Calculated properties

| Formula | Symmetry | Functional | K0 [GPa] |
|---|---|---|---|
| Ca3Cu2Pb2As4 | P-3m1 | r²SCAN | 40 |
| jimboite (manganese orthoborate) | - | r²SCAN+U | 133 |
| V3Si2O8 | Cmce, no. 64 | r²SCAN | 188 |
| Si3C | P-4m2, no. 115 | r²SCAN+rVV10 | 133 |